Simulation summary

| compound | space group | system | functional | substitutional energy [eV] |
|---|---|---|---|---|
| Hf4Pd3Rh | #6 | Pd-site Zn (site 2 of 3), 1/12 substitution | DFT-r2SCAN | 1.16 |